crystal, space group, functional, calculated E_gap [eV]
cubic KBF4, "F-43m, cubic", r2SCAN+rVV10, 7.98